Formula & System & Theory & Remark & Molecular adsorption energy (negative if bound) [eV] \\
\hline
Ru (0001), bare & H2O adsorbed on a full inhibitor layer of CF3COOH (bound by CF3COOH → C2O2F3* + ½ H2; 6.3 per nm²), 1.57 nm² cell & optB88-vdW//r2SCAN+rVV10 & r2SCAN+rVV10 missed its lab check on layers' densities and losses & -1.09 \\
W(110) surface covered by half a monolayer of oxygen on triply coordinated sites in a (2×1) pattern & HfCl4 adsorbed on a full inhibitor layer of butanethiol (bound by BuSH → C4H9S* + ½ H2; 5.3 per nm²), less one molecule per cell,, 1.70 nm² cell & optB88-vdW//r2SCAN+rVV10 & not checked against measurements; the adsorbed precursor has a lower state, perhaps behind a barrier; the reference layer relaxed to a lower form & -0.66 \\
bare TiN(100) slab & dicarbonyl(cyclopentadienyl)(ethyl)ruthenium adsorbed on a full inhibitor layer of acetylacetone (enol) (bound by Hacac → C5H7O2* + ½ H2; 3.4 per nm²), less one molecule per cell,, 1.78 nm² cell & rev-vdW-DF2//r2SCAN+rVV10 & not checked against measurements; its electronic state is in doubt & -0.33 \\
Cu (111), bare & HfCl4 adsorbed on a full inhibitor layer of CF3C2H4SH (bound by CF3C2H4SH → C3H4SF3* + ½ H2; 6.1 per nm²), 1.48 nm² cell & rev-vdW-DF2//r2SCAN+rVV10 & not checked against measurements & -0.29 \\
amorphous HfO2 with 6.7 OH per 100 Å² of surface & Hf(NO3)4 adsorbed on a full inhibitor layer of acetic acid (bound by AcOH + OH* → C2H3O2* + H2O; 6.7 per nm²), 1.19 nm² cell & optB88-vdW//r2SCAN+rVV10 & not checked against measurements; one patch of a glass that a learned potential made & -1.81 \\
amorphous SiO2 with 4.1 OH per nm², carrying the product of O-H* + WCl5 → O-WCl4* + HCl & H2 adsorbed, 1.45 nm² cell & r2SCAN+rVV10 & not checked against measurements; one patch of a glass that a learned potential made; the precursor's own reaction is doubtful; the slab has a lower form & -0.07 \\
Mo (110), bare & H2 adsorbed on a full inhibitor layer of butanoic acid (bound by nPrCOOH → C4H7O* + O* + ½ H2; 3.9 per nm²), 1.54 nm² cell & optB88-vdW//r2SCAN+rVV10 & r2SCAN+rVV10 missed its lab check on layers' densities and losses & 0.12 \\